Simulation summary

According to optB88-vdW, the (100) face of tetragonal ZrNbGa (space group P4/nmm) (7.6 Å film) (remark: doubtful: it includes the strain energy of another functional's geometry) has a surface energy γ of 2.15 J m⁻².

According to HSE, monoclinic WMo3S6Te2 (space group Pm) has a calculated widest DOS gap near the Fermi level EF of 1.264 eV and a calculated energy gap between occupied and unoccupied states of 1.264 eV.

At the r²SCAN level, a neutral Si antisite on the Cr site (Si_Cr) in tetragonal LaCr2Si2C (space group P4/mmm) (24-atom cell, from the pure elements) (remark: doubtful: the cells may be in different spin or electronic states, so their differences needn't come from the stated change) shows a ΔEf of 0.93 eV.

At the DFT-LDA level, Si replacing Ga (Si_Ga) (site 2 of 3) in monoclinic InGa3Sb4 (space group Pm) (1 in 12) (remark: doubtful: it includes the strain energy of another functional's geometry) shows a substitution energy of 1.19 eV.

At the HSE level, Ru substituting for Cd in CdSe (space group Fm-3m) (12.5% Ru) shows a calculated energy gap between occupied and unoccupied states of 0.000 eV.

At the GGA-PBEsol level, the (010) face of orthorhombic NaNiO2 (space group Pmmn) (6.8 Å film) shows a net magnetic moment μ of 0.08 μ_B/atom.

At the GGA-PBEsol level, hexagonal La3Ni2IrZn3 (space group P-6) shows a density of electronic states g(E) within roughly 0.4 eV on either side of the Fermi level of 0.644 states/eV per atom and a ΔE_mix vs. P-62m LaIrZn and P-62m LaNiZn of -7.714 meV/atom.

According to GGA-PBEsol, a neutral Ga antisite on the Ti site (Ga_Ti) (next to 3 As, 3 Ga and 2 Ti) in hexagonal Ti10Ga3As3 (space group P-62m) (48-atom cell) has a density of electronic states g(E) within roughly 0.4 eV on either side of the Fermi level of 0.775 states/eV per atom.

At the HSE level, the (110) face of tetragonal TaRu3Si2 (space group P4/mmm) (8.2 Å film) (remark: doubtful: it includes the strain energy of another functional's geometry) shows a surface energy γ of 2.36 J m⁻².

According to PET-OMAD-S (machine-learned potential), tetragonal V5Al3 (space group I4/mmm) (remark: without LO-TO splitting) has a highest-frequency Γ mode without LO–TO splitting of 399 cm^-1.

According to HSE, the (101) face of tetragonal Y4ScAg5 (space group P4/mmm) (10.3 Å film) has a workfunction of 3.46 eV.

According to N12, a neutral vacancy on the Mo sublattice (V_Mo) (site 3 of 3) in orthorhombic Ta6Mo5Co (space group Immm) (24-atom cell, from the pure elements) (remark: doubtful: it includes the strain energy of another functional's geometry) has a ΔEf of 3.13 eV.

According to r²SCAN, monoclinic AuTlBr4 (space group C2/m) has a CBM effective mass of 0.64 m₀.

At the optB88-vdW level, PtRhNiAl3 (space group I4/mmm) shows a density of electronic states g(E) within roughly 0.4 eV on either side of the Fermi level of 0.391 states/eV per atom.

At the DFT-LDA level, a neutral Te vacancy (site 1 of 2) in La8SnSb3Te4 (space group R-3m) (32-atom cell) shows a density of electronic states g(E) within roughly 0.4 eV on either side of the Fermi level of 0.471 states/eV per atom.

At the HSE level, the (10-10) face of trigonal Sc3Pd2Cu (space group P-3m1) (4.0 Å film) shows a workfunction of 3.06 eV.